{"compound": "N replacing O, plus added F, near the interface of an amorphous Al2O3 layer on amorphous InGaZnO4", "system": "0.2 Å into the a-InGaZnO4 from interface 1", "method": "TASK", "remark": "one site in one model; a metastable level in HSE06; the glass itself may hold the carrier; includes a wider rearrangement of the stack; the same calculation in HSE06 missed its lab check", "(+2/+1) charge transition level above the VBM of amorphous InGaZnO4 [eV]": 1.97, "(+1/0) charge transition level above the VBM of amorphous InGaZnO4 [eV]": 1.73}
{"compound": "O-vacancy defect near the interface of an amorphous SiO2 film on amorphous InGaZnO4", "system": "0.8 Å into the a-InGaZnO4 from interface 1", "method": "r²SCAN", "remark": "one site in one model; one charge is only metastable; the glass itself may hold the carrier; the same calculation in HSE06 missed its lab check", "(+1/0) charge transition level above the VBM of amorphous InGaZnO4 [eV]": 1.76}